DFT results

[r2SCAN+D3(BJ)-ATM] monoclinic As1 Ge1 Se1 (C2/m), 2D form, 1L: formation enthalpy = -0.06 eV/atom
[PET-OMat-S (machine-learned potential)] monoclinic Ca1 Se3 Sn2 (C2/m): formation enthalpy = -0.94 eV/atom